We ran PBEsol ΔSCF on r2SCAN+rVV10 geometries on a surface Zr atom (bonded to 6 O, and to N of the adsorbate; 1.4 Å below the adsorbate-free surface's top heavy atom) beside intact adsorbed Zr(NMe2)4 on OH-terminated m-ZrO2(-111) (4.5 bridging OH nm⁻²) (coverage 0.75 per nm²) (remark: its lab check passed, but had no case like this; its calibration, in a metal, may not carry over; a bond of the surface opens; less sure for a transition metal in a compound) and found that its BE(Zr 3d5/2) relative to E_vac of the surface prior to adsorption (single-line experimental calibration) is 185.69 eV.